Crystal & Space group & Case & Functional & Remark & Formation energy [eV] \\
\hline
rhombohedral La$_{8}$Ge$_{3}$Se$_{5}$ & R$\bar{3}$m & neutral Ge vacancy, 32-atom cell, μ$_{i}$ = μ$_{i}$(pure element) & hybrid DFT (HSE06) & doubtful: it includes the strain energy of another functional's geometry & 2.73 \\
tetragonal AlNi$_{2}$O$_{4}$ & I4$_{1}$/amd & neutral Al vacancy, 28-atom cell, μ$_{i}$ = μ$_{i}$(pure element) & hybrid DFT (HSE06) & doubtful: it includes the strain energy of another functional's geometry & 8.60 \\
tetragonal Sn$_{3}$Pd$_{4}$SrBa$_{2}$ & P$\bar{4}$m2 & neutral Ba vacancy, 30-atom cell, μ$_{i}$ = μ$_{i}$(pure element) & PET-MAD-S 1.6 (machine-learned potential) & - & 3.08 \\
angelellite (Fe$_{4}$As$_{2}$O$_{11}$) & P$\bar{1}$ & neutral O vacancy (site 2 of 6), 34-atom cell, μ$_{i}$ = μ$_{i}$(pure element) & r2SCAN+rVV10 & not the ground state; doubtful: it includes the strain energy of another functional's geometry & 2.60 \\
orthorhombic AuSr$_{2}$Ge$_{3}$ & Fmmm & neutral Au vacancy, 24-atom cell, μ$_{i}$ = μ$_{i}$(pure element) & r2SCAN+SOC & doubtful: it includes the strain energy of another functional's geometry & 1.39 \\
VTa4NbC6 & P-3m1 & neutral V vacancy, 48-atom cell, from the pure elements & DFT (r2SCAN) & doubtful & 4.37 \\
monoclinic Al$_{5}$Ti$_{2}$Zr & C2/m & neutral Zr vacancy, 32-atom cell, μ$_{i}$ = μ$_{i}$(pure element) & DFT (r2SCAN) & - & 3.02 \\
triclinic Mg$_{2}$Sr$_{2}$Sb$_{3}$ & P$\bar{1}$ & neutral Mg vacancy (site 2 of 2), 28-atom cell, μ$_{i}$ = μ$_{i}$(pure element) & hybrid DFT (HSE06) & doubtful: it includes the strain energy of another functional's geometry & 2.70 \\
cubic PdCo$_{3}$N & Pm$\bar{3}$m & neutral H in an interstitial position, 35-atom cell, μ$_{i}$ = μ$_{i}$(pure element) & N12 & doubtful: it includes the strain energy of another functional's geometry & -0.15 \\
tetragonal Sn$_{2}$AuPd$_{9}$ & P4/mmm & neutral Pd vacancy (site 1 of 4), 24-atom cell, μ$_{i}$ = μ$_{i}$(pure element) & MS1 & doubtful: it includes the strain energy of another functional's geometry & 1.29 \\
monoclinic In$_{8}$N$_{3}$P$_{2}$As$_{3}$ & Pm & neutral P vacancy (site 2 of 2), 32-atom cell, μ$_{i}$ = μ$_{i}$(pure element) & r2SCAN+D3(BJ)-ATM & doubtful & 1.55 \\
monoclinic Y$_{2}$Mg$_{3}$Si$_{3}$N$_{8}$ & Pm & neutral Mg vacancy (site 2 of 2), 32-atom cell, μ$_{i}$ = μ$_{i}$(pure element) & DFT (r2SCAN) & - & 4.91 \\
tetragonal InIr$_{4}$Y$_{5}$ & P4/mmm & neutral Ir vacancy (8-fold site), 40-atom cell, μ$_{i}$ = μ$_{i}$(pure element) & PET-OMat-S (machine-learned potential) & - & 1.36 \\
monoclinic Ni$_{2}$Pd$_{2}$TiZrHfAs$_{4}$ & Pm & neutral As vacancy (7-fold site), 44-atom cell, μ$_{i}$ = μ$_{i}$(pure element) & optB88-vdW & doubtful: it includes the strain energy of another functional's geometry & 2.67 \\
triclinic Al$_{3}$In$_{4}$P$_{3}$As$_{4}$ & P1 & neutral antisite As on the In sublattice (site 2 of 4), 42-atom cell, μ$_{i}$ = μ$_{i}$(pure element) & r2SCAN+SOC & doubtful: it includes the strain energy of another functional's geometry & 1.93 \\
monoclinic YLaLi$_{2}$Te$_{4}$ & P2/m & neutral antisite Li on the Y sublattice, 32-atom cell, μ$_{i}$ = μ$_{i}$(pure element) & DFT (r2SCAN) & - & 4.34 \\